With transition-state theory on ωB97M-V//r2SCAN+rVV10, we obtain for the reaction O-H* + MoO2Cl2 → O-MoO2Cl* + HCl at a full inhibitor layer of pivalic acid (bound by tBuCOOH + OH* → C5H9O2* + H2O; 2.8 per nm²) on amorphous SiO2 with 4.1×10¹⁴ OH/cm² (A = 1.45 nm², P = 10 Pa) (remark: not checked against measurements; one patch of a glass that a learned potential made; the slab has a lower form; with estimated vibrations) an Arrhenius activation energy E_a with the adsorbed state as initial state, T = 400 °C of 0.73 eV, a base-10 logarithm of the unimolecular rate constant from the adsorbed state in s⁻¹ at 400 °C of 7.8, a log10(k_rev/s⁻¹) at 400 °C of 10.8 and a decadic logarithm of the reaction probability per incident molecule at 400 °C of -4.7. With transition-state theory on rev-vdW-DF2//r2SCAN+rVV10, we obtain for the reaction Si-H* + aniline → Si-NHPh* + H2 on β-Si3N4(0001) with a mixed termination of Si-H at 6.0 nm⁻² and NH at 6.0 nm⁻² (A = 1.50 nm², P = 10 Pa) (remark: this method missed its lab check on sticking probabilities) an Arrhenius activation energy E_a with the adsorbed state as initial state, T = 250 °C of 2.14 eV, a base-10 logarithm of the unimolecular rate constant from the adsorbed state in s⁻¹ at 250 °C of -8.5, a log10(k_rev/s⁻¹) at 250 °C of -11.9 and a decadic logarithm of the reaction probability per incident molecule at 250 °C of -20.7.